Computed values

1. HO–Si(O)–NH–Si(O)–CH3 dimers at +0.5% strain: VASP (PBE, half hole) Si 2p shift of the left atom 1.71 eV, Si 2p shift of the right atom 1.26 eV
2. H–Si(O)–Si–F dimers: Quantum ESPRESSO (PBE, equivalent core) Si 2p shift of the left atom 0.53 eV
3. +1% strained Si surface made up of H-Si-Si-Cl dimers: VASP (PBE, half hole) Si 2p shift of the left atom 0.16 eV
4. oxygen-bridged dimer H2N–Si–O–Si(NH)–F at an applied strain of +0.5%: VASP (PBE, initial state) Si 2p shift of the left atom 0.62 eV, Si 2p shift of the right atom 0.99 eV
5. H3C–Si–S–Si–OCH3 dimers at +0.5% strain: VASP (PBE, half hole) Si 2p shift of the left atom 0.67 eV
6. H2N-Si-O-Si(O)(O)-CH3 dimer structure at a strain of +1.5%: VASP (PBE, initial state) Si 2p shift of the left atom 0.60 eV, Si 2p shift of the right atom 1.30 eV
7. Si(O)–Si(NH) dimer terminated by H2N on the left and OH on the right at a strain of +0.5%: VASP (PBE, initial state) Si 2p shift of the left atom 0.43 eV, Si 2p shift of the right atom 0.34 eV
8. H3C–Si(NH)–Si–H surface dimer at +1.5% strain: Quantum ESPRESSO (PBE, equivalent core) Si 2p shift of the left atom 0.50 eV, Si 2p shift of the right atom 0.03 eV
9. HO-Si-O-Si(O)-OCH3 dimer structure at a strain of −1%: r²SCAN ΔSCF with a full core hole Si 2p shift of the left atom 1.66 eV, Si 2p shift of the right atom 2.08 eV
10. surface of HS–Si–NH–Si(O)–PH2 dimers subjected to a strain of −1%: Quantum ESPRESSO (PBE, equivalent core) Si 2p shift of the left atom 1.20 eV, Si 2p shift of the right atom 1.48 eV
11. ClSi–SiCl dimer structure (ε = −1%): r²SCAN ΔSCF with a full core hole Si 2p shift of the left atom 0.78 eV, Si 2p shift of the right atom 0.78 eV
12. H2N-Si-O-Si(NH)-OH dimer structure at a strain of −1%: VASP (PBE, half hole) Si 2p shift of the left atom 1.57 eV, Si 2p shift of the right atom 1.93 eV